First-principles data

With r²SCAN, we obtain for ScAsTe (space group P4/nmm) a formation energy from the elements of -1.10 eV atom⁻¹. With HSE, we obtain for MoAu (space group P21/m) a formation energy from the elements of 0.22 eV atom⁻¹. Calculations on Li3TaS4 (space group P-43m) with r²SCAN yield a formation energy from the elements of -1.36 eV atom⁻¹. With LDA, we obtain for tetragonal Mn2B (space group I4/mcm) a formation energy from the elements of -0.50 eV atom⁻¹. In experiments on it, the formation enthalpy is -91.6 kJ/mol (tetragonal, 298 K). Calculations on trigonal Cd3PbS3Te (space group P3m1) with SCAN+rVV10 (remark: doubtful: it includes the strain energy of another functional's geometry) yield a formation energy from the elements of -0.55 eV atom⁻¹. Calculations on A15 Mo3Ge with GGA-PBEsol yield a formation energy from the elements of -0.20 eV atom⁻¹. Experimentally, Mo3Ge (Pm-3n) has a formation enthalpy of -0.0544 eV/atom. Calculations on Ga3InAsSb2P (space group Pm) with r²SCAN yield a formation energy from the elements of -0.31 eV atom⁻¹. With HSE, we obtain for tetragonal BGe2P (space group I-42d) a formation energy from the elements of -0.02 eV atom⁻¹. With r²SCAN, we obtain for orthorhombic LuRhPt (space group Imma) a formation energy from the elements of -0.98 eV atom⁻¹. Calculations on cubic CuGaSn (space group F-43m) with LDA yield a formation energy from the elements of -0.06 eV atom⁻¹. With HSE, we obtain for LaSi2TaO8 (space group I-4m2) (remark: doubtful: it includes the strain energy of another functional's geometry) a formation energy from the elements of -2.95 eV atom⁻¹. Calculations on orthorhombic Ti4NiPd (space group Cmmm) with HSE yield a formation energy from the elements of -0.37 eV atom⁻¹.